Simulation summary

- gaseous GeF4(NCMe), name: (acetonitrile)tetrafluorogermanium: binary-encounter-Bethe (BEB) theory on Hartree-Fock orbitals with an ωB97M-V threshold (remark: not checked against measurements; its ionization threshold is unsure) electron ionization (EI) cross-section peak energy 104 eV
- gaseous SiCl2(PH3), name: dichloro(phosphine)silicon: binary-encounter-Bethe (BEB) theory on G0W0 levels//ωB97X-D3(BJ) (remark: not checked against measurements) electron ionization (EI) cross-section peak energy 61 eV
- gaseous ClO2F, name: fluorodioxochlorine: binary-encounter-Bethe (BEB) theory on G0W0 levels//ωB97X-D3(BJ) (remark: not checked against measurements) electron ionization (EI) cross-section peak energy 104 eV
- gaseous BCl(OH)2, name: chlorodihydroxyborane: binary-encounter-Bethe (BEB) theory on G0W0 levels//ωB97X-D3(BJ) (remark: not checked against measurements) electron ionization (EI) cross-section peak energy 84 eV
- gaseous SBr, name: sulfur monobromide: binary-encounter-Bethe (BEB) theory on G0W0 levels//ωB97X-D3(BJ) (remark: not checked against measurements) electron ionization (EI) cross-section peak energy 60 eV
- gaseous BH2(vinyl), name: vinylborane: binary-encounter-Bethe (BEB) theory on G0W0 levels//ωB97X-D3(BJ) (remark: not checked against measurements) electron ionization (EI) cross-section peak energy 70 eV
- gaseous AlOI, name: iodooxoaluminium: binary-encounter-Bethe (BEB) theory on G0W0 levels//ωB97X-D3(BJ) (remark: not checked against measurements) electron ionization (EI) cross-section peak energy 63 eV
- gaseous Ge(OH)(dmamp), name: (1-dimethylamino-2-methyl-2-propoxo)(hydroxo)germanium: binary-encounter-Bethe (BEB) theory on G0W0 levels//ωB97X-D3(BJ) (remark: not checked against measurements) electron ionization (EI) cross-section peak energy 76 eV
- gaseous Si(O)MeCl, name: chloro(methyl)oxosilicon: binary-encounter-Bethe (BEB) theory on G0W0 levels//ωB97X-D3(BJ) (remark: not checked against measurements) electron ionization (EI) cross-section peak energy 75 eV
- gaseous MgCp, name: (cyclopentadienyl)magnesium: binary-encounter-Bethe (BEB) theory on G0W0 levels//ωB97X-D3(BJ) (remark: not checked against measurements) electron ionization (EI) cross-section peak energy 62 eV
- gaseous Si(vinyl)3, name: trivinylsilicon: binary-encounter-Bethe (BEB) theory on G0W0 levels//ωB97X-D3(BJ) (remark: not checked against measurements) electron ionization (EI) cross-section peak energy 67 eV
- gaseous CH3CHFCH3, name: 2-fluoropropane: binary-encounter-Bethe (BEB) theory on G0W0 levels//ωB97X-D3(BJ) (remark: not checked against measurements) electron ionization (EI) cross-section peak energy 85 eV